Calculated properties

r²SCAN gives La2Co2Ni2P3 [I-4m2] an E_f of -0.93 eV/atom.

r²SCAN predicts that Ca2Fe3As4 [Ibam] has an E_f of -0.61 eV/atom.

r²SCAN gives RbIrF6 [#166] an E_f of -2.15 eV/atom.

r2SCAN+rVV10 gives TlAlF4 [I4/mcm] an E_f of -3.29 eV/atom.

r²SCAN gives IrP3H6 [#162] an E_f of -0.27 eV/atom.

HSEsol predicts that AgAlTeSe [I212121] has an E_f of -0.59 eV/atom.

r²SCAN predicts that Zr6CoIn2 [#189] has an E_f of -0.30 eV/atom.

r2SCAN+rVV10 predicts that MgAl2Ge2N4 [#164] has an E_f of -0.80 eV/atom.

GGA-PBE gives BaWIr5B2 [#123] an E_f of -0.39 eV/atom.

r2SCAN+rVV10 predicts that Rb6O(O2)2 [#148] has an E_f of -1.09 eV/atom.

r²SCAN predicts that B2AsP [#122] has an E_f of -0.29 eV/atom.

r2SCAN+D4 gives C5H7S2Cl [P21/m] an E_f of -0.13 eV/atom.